Simulation summary

PBEsol predicts that BeCdGe2As4 (space group I-4) (-2% uniaxial strain along [001]) has an E_strained − E_unstrained of 1.942 meV per atom and a σ (uniaxial, tension positive) of -1.372 GPa.

MS-PBEl gives chalcopyrite CuBSe2 (space group I-42d) a volume of 16.9 Å³/atom.

r2SCANh gives ordered In0.25Ga0.25Al0.5Sb (space group P-4m2) a theoretical E_g (direct) of 1.321 eV.

r2SCAN+D3(BJ) gives WZrMo2S8 (space group P-6m2) a DOS within ~0.4 eV of E_F of 0.135 states/eV per atom.